DFT results

compound  symmetry  method  magnetic anisotropy energy density [MJ/m³]  magnetic anisotropy energy (MAE) [meV per magnetic atom]  anisotropy field Ba [T]  dimensionless magnetic hardness (κ)  theoretical (BH)_max [kJ/m³]
Co₅Ni₃  Cmmm, no. 65  r2SCAN + SOC  0.32  0.021  0.52  0.41  429